Computed values

Formula  Method  Closest Rh(ads)–Al(surf) contact [angstrom]  Shortest adsorbate-surface Rh-Rh bond length [angstrom]  Closest C(ads)–Rh(surf) contact [angstrom]  Closest Cl(ads)–Rh(surf) contact [angstrom]  Rh–C bond distance in the adsorbate [angstrom]  C–O bond distance in the adsorbate [angstrom]
RhCl(CO) adsorbate on the Al/Rh-terminated RhAl(110) facet  rev-vdW-DF2  2.39  2.74  2.11  2.60  1.93  1.18